First-principles data

cubic Al₃Sc [No. 221], N–vacancy complex (Nᵢ–V_Sc)
functional: r2SCAN meta-GGA
remark: not checked against measurements
E_f − E_f,min for N sites, Al-rich limit bounded by zero native defect formation energy: 0.00 eV
E_f − E_f,min for N sites, Sc-rich limit bounded by zero native defect formation energy: 2.36 eV
formation energy relative to the most stable N site, at the midpoint of the chemical potential range: 1.06 eV